First-principles data

RPBE run on 5-atom Ni cluster on the bare NiAl(110) surface, prior to any reaction with the substrate (remark: the same calculation in r2SCAN+rVV10 missed its lab check) finished: energy of the heaped or upright form less the flat-lying form = 0.45 eV
HSE06 run on interstitial oxygen in a stack of amorphous Al2O3 sandwiched between Ru(0001) electrodes, interface #2, 1.4 Å from the electrode's outermost atomic layer, 10.5×10¹³/cm² (remark: one site in one model; run without spin; only its sign was checked against measurements) finished: change in electron barrier height, ΔΦB,n (positive = higher EWF) = -0.05 eV
transition-state theory on HSE06//r2SCAN+rVV10 run on single Au atom adsorbed on Si(111) with a monolayer of H (one atop each top-layer Si atom) (remark: the same calculation in r2SCAN+rVV10 missed its lab check on barriers; it has partly or wholly broken a bond of the surface; the prefactor is assumed, and may be tenfold off) finished: hop frequency per pathway in the easiest direction at 25 °C = 59 s⁻¹, hop frequency per pathway in the easiest direction at 100 °C = 12000 s⁻¹, hop frequency per pathway in the easiest direction at 250 °C = 5.7e+06 s⁻¹, hop frequency per pathway in the easiest direction at 400 °C = 1.8e+08 s⁻¹
harmonic transition-state theory on rev-vdW-DF2 run on the reaction CC(O)O* → CO2* + C* on Mo(110) (remark: this method missed its lab check on barriers) finished: log₁₀ of the forward rate constant kf (s⁻¹) at 200 °C = 3.6, log₁₀ of the forward rate constant kf (s⁻¹) at 300 °C = 5.4, log₁₀ of the forward rate constant kf (s⁻¹) at 400 °C = 6.7, common logarithm of the rate constant of the back reaction in s⁻¹ per site, at 300 °C and unit coverages = 0.4